DFT results

compound  case  method  min. d(Ta–Ta), intracluster [angstrom]  d_min to surface Ru [angstrom]  cluster net charge from Bader analysis [e]  total Hirshfeld spin moment of the cluster [μB]  adhesion energy from a single-point free-cluster reference at the supported geometry (positive if bound) [eV]
adsorbed tantalum cluster of 5 atoms on clean RuAl(110)  lowest flat-lying form  PBEsol  2.60  2.34  1.18  0.7  25.06